First-principles data

crystal; symmetry; functional; electron effective mass [electron masses]
Ca3Na2S6U; C2/m; DFT-r2SCAN; 7.60